DFT results

With TPSS, we obtain for LiVSSe (Cm) a D(E) averaged from about 0.4 eV below to about 0.4 eV above EF of 0.557 states/eV per atom and a maximum site-projected spin moment of 1.542 μ_B.

Calculations on K3NaHg8 (No. 156) with DFT (PBE) yield a D(E) averaged from about 0.4 eV below to about 0.4 eV above EF of 0.431 states/eV per atom.

Calculations on Cs2Sr8Si3S5 (No. 42) with RPBE (remark: doubtful) yield a D(E) averaged from about 0.4 eV below to about 0.4 eV above EF of 0.460 states/eV per atom.

Calculations on Ga7N3As3P (No. 160) with DFT (PBE) yield a D(E) averaged from about 0.4 eV below to about 0.4 eV above EF of 0.112 states/eV per atom.

Calculations on Ti3CuAl2 (P2/m) (+2.25% shear strain between [001] and [010]) with DFT (PBEsol) yield a D(E) averaged from about 0.4 eV below to about 0.4 eV above EF of 0.954 states/eV per atom, a strain energy Es of 1.546 meV/atom and a shear stress τ of 1.459 GPa.

Calculations on Nb2CN (Fd-3m) with DFT-LDA yield a D(E) averaged from about 0.4 eV below to about 0.4 eV above EF of 0.360 states/eV per atom.

With DFT (PBEsol), we obtain for Ti2CoNi3Si6 (No. 38) (uniaxial strain ε = +2% along [001]) a D(E) averaged from about 0.4 eV below to about 0.4 eV above EF of 0.329 states/eV per atom, a strain energy Es of 1.800 meV/atom and a longitudinal stress in uniaxial tension (+) or compression (−) of 2.495 GPa.

Calculations on Ti2PtNiSi2 (No. 11) (strained +2.25% in shear between [100] and [010]) with AM05 (remark: doubtful: the average over energy may be far from the value at the Fermi level itself, and can even change the other way) yield a D(E) averaged from about 0.4 eV below to about 0.4 eV above EF of 0.510 states/eV per atom.

Calculations on Hf3Co4Ni2Si6 (F222) with PW91 yield a D(E) averaged from about 0.4 eV below to about 0.4 eV above EF of 0.622 states/eV per atom.

With rev-vdW-DF2, we obtain for PdSbI (No. 29) a D(E) averaged from about 0.4 eV below to about 0.4 eV above EF of 0.551 states/eV per atom.

With LDA (VWN), we obtain for MnGa4 (No. 229) (remark: doubtful) a D(E) averaged from about 0.4 eV below to about 0.4 eV above EF of 0.423 states/eV per atom.

Calculations on Nb3TaO8 (No. 21) (-1% biaxial strain parallel to (100)) with DFT (PBEsol) (remark: doubtful) yield a D(E) averaged from about 0.4 eV below to about 0.4 eV above EF of 0.206 states/eV per atom.

With DFT (PBE), we obtain for WMoAl10 (No. 149) (strained +2.25% in shear between [11-20] and [1-100]) a D(E) averaged from about 0.4 eV below to about 0.4 eV above EF of 0.195 states/eV per atom and a shear stress τ of 1.900 GPa.

Calculations on RbTe2Se6 (R-3m) with rev-vdW-DF2 yield a D(E) averaged from about 0.4 eV below to about 0.4 eV above EF of 0.635 states/eV per atom.

With DFT-LDA, we obtain for Co3PtSi8 (C2/m) (on the lattice of Co3NiSi8) a D(E) averaged from about 0.4 eV below to about 0.4 eV above EF of 0.254 states/eV per atom.

With DFT (PBEsol), we obtain for NiPdRh4S8 (F-43m) a D(E) averaged from about 0.4 eV below to about 0.4 eV above EF of 0.619 states/eV per atom.

Calculations on NbWMo2S8 (P3m1) (+2.25% biaxial strain in the (0001) plane, other dimensions held) with GFN1-xTB (tight binding) (remark: doubtful: the average over energy may be far from the value at the Fermi level itself, and can even change the other way) yield a D(E) averaged from about 0.4 eV below to about 0.4 eV above EF of 0.248 states/eV per atom.

Measurements on unstrained CuMnSb (cubic, F-43m) find an ordered moment of 3.9 μB (for Mn, 4.2 K). Calculations on CuMnSb (I-4m2) (+2% uniaxial strain along [110], other dimensions held) with DFT (PBE) yield a D(E) averaged from about 0.4 eV below to about 0.4 eV above EF of 0.371 states/eV per atom, a maximum site-projected spin moment of 3.970 μ_B, a strain energy Es of 1.993 meV/atom and a longitudinal stress in uniaxial tension (+) or compression (−) of 1.887 GPa.

With DFT (PBEsol), we obtain for Ni2AgIn (No. 187) (+3% biaxial strain parallel to (0001)) a D(E) averaged from about 0.4 eV below to about 0.4 eV above EF of 0.733 states/eV per atom, a strain energy Es of 15.49 meV/atom and an average in-plane normal stress (+ tensile, − compressive) of 5.090 GPa.

Calculations on Ir11Ni (P-6m2) with DFT (PBEsol) yield a D(E) averaged from about 0.4 eV below to about 0.4 eV above EF of 1.223 states/eV per atom.

Calculations on TaMoSe4 (P-3m1) with PBE+D3(BJ) yield a D(E) averaged from about 0.4 eV below to about 0.4 eV above EF of 0.353 states/eV per atom.

With DFT (PBEsol), we obtain for Ir4CoCu4Al7 (No. 35) a D(E) averaged from about 0.4 eV below to about 0.4 eV above EF of 0.417 states/eV per atom, a spin polarization P close to the Fermi level of -39.71 % and a maximum site-projected spin moment of 1.685 μ_B.

Calculations on TaNb5N6 (No. 189) (+1.6% (0001) biaxial strain, out-of-plane dimension fixed) with revPBE yield a D(E) averaged from about 0.4 eV below to about 0.4 eV above EF of 0.224 states/eV per atom, a strain energy Es of 12.94 meV/atom and an average in-plane normal stress (+ tensile, − compressive) of 11.38 GPa.

Calculations on GeSi9C2 (No. 8) (-3% biaxial strain parallel to (010)) with DFT (PBEsol) yield a D(E) averaged from about 0.4 eV below to about 0.4 eV above EF of 0.128 states/eV per atom, a strain energy Es of 21.82 meV/atom and an average in-plane normal stress (+ tensile, − compressive) of -7.030 GPa.